Calculated properties

Crystal	Case	Method	Remark	log10 of the desorption rate constant of the gaseous product in s⁻¹ at 250 °C	log10 of the reactive uptake coefficient at 250 °C
amorphous SiO2 slab with a surface OH density of 4.1 nm⁻² bearing the O-Ru(CO)3(tmm·H)* species from addition of Ru(tmm)(CO)3 to O-H*	reaction Ru(CO)3(tmm·H)* + H2 → RuH(CO)3* + tmm·H2, at a gas pressure of 10 Pa, in a 1.45 nm² simulation cell	transition-state theory on r2SCAN+rVV10	not checked against measurements; one patch of a glass that a learned potential made; the slab has a lower form	11.8	-12.6